First-principles data

DFT-PBEsol gives trigonal C3Hf3Mo2N3W in P31m (-1% biaxial strain in the (0001) plane) a unit-cell edge length a of 5.093 Å, a c-axis length of 5.754 Å, a density ρ of 12.71 g cm⁻³, an average nearest-neighbor distance of 2.186 Å, a minimum first-shell coordination distance d_min of W of 2.142 Å and a longest W bond length in the first coordination shell of 2.169 Å.